Calculated properties

gaseous GaH3(NHMe2), name: (dimethylamine)trihydridogallium
functional: B2GP-PLYP-D3(BJ)//ωB97X-D3(BJ)
remark: not checked against measurements; the ion is at best metastable; a dipole-bound anion wouldn't show in this basis
adiabatic electron affinity (the anion is in loosely held pieces): -0.59 eV

gaseous AuI2, name: gold diiodide
functional: CCSD(T)//ωB97X-D3(BJ)
remark: not checked against measurements; includes a large, rough spin-orbit shift
adiabatic electron affinity: 4.14 eV

gaseous Zr(NMe2)(OH)2, name: (dimethylamido)dihydroxozirconium
functional: CCSD(T)//ωB97X-D3(BJ)
remark: not checked against measurements; more diffuse functions might bind the anion more
adiabatic electron affinity: 0.37 eV
anion vertical detachment energy: 0.40 eV

gaseous SeHEt, name: ethylhydridoselenium
functional: B2GP-PLYP-D3(BJ)//ωB97X-D3(BJ)
remark: not checked against measurements; the ion is at best metastable
adiabatic electron affinity (the anion is in loosely held pieces): -0.35 eV
anion vertical detachment energy (the anion is in loosely held pieces): 2.20 eV

gaseous GeCl2(OSiH3), name: dichloro(siloxo)germanium
functional: ωB97M-V//ωB97X-D3(BJ)
remark: not checked against measurements
adiabatic electron affinity: 3.79 eV

gaseous CrI, name: chromium monoiodide
functional: B2GP-PLYP-D3(BJ)//ωB97X-D3(BJ)
remark: not checked against measurements; a ground state's spin is unsure
adiabatic electron affinity: 1.28 eV

gaseous WO(OH), name: hydroxooxotungsten
functional: r²SCAN-D4//ωB97X-D3(BJ)
remark: not checked against measurements; a ground state's spin is unsure
adiabatic electron affinity: 1.11 eV
anion vertical detachment energy: 1.20 eV

gaseous BCl3, name: boron trichloride
functional: B2GP-PLYP-D3(BJ)//ωB97X-D3(BJ)
remark: not checked against measurements
adiabatic electron affinity: 0.47 eV
anion vertical detachment energy: 1.72 eV

gaseous (CH3)3CCO
functional: ωB97M-V//ωB97X-D3(BJ)
remark: not checked against measurements
adiabatic electron affinity: 0.50 eV

gaseous InH(NMe3), name: hydrido(trimethylamine)indium
functional: PBE0-D3(BJ)//ωB97X-D3(BJ)
remark: not checked against measurements; the ion is at best metastable; a dipole-bound anion wouldn't show in this basis
adiabatic electron affinity (the anion is in loosely held pieces): 0.00 eV

gaseous Ta(SH)4, name: tetrakis(sulfanyl)tantalum
functional: PBE0-D3(BJ)//ωB97X-D3(BJ)
remark: not checked against measurements; a ground state's spin is unsure
adiabatic electron affinity: 1.38 eV
anion vertical detachment energy: 1.72 eV

gaseous (CH3)2CHNC(CH3)NH
functional: ωB97M-V//ωB97X-D3(BJ)
remark: not checked against measurements
adiabatic electron affinity: 1.97 eV